Simulation summary

- NaBiO2 (space group C2/c): HSE06 Δn at 248 nm (HSE06 bands) 0.675, real part of the complex refractive index at 248 nm from HSE06 bands 2.51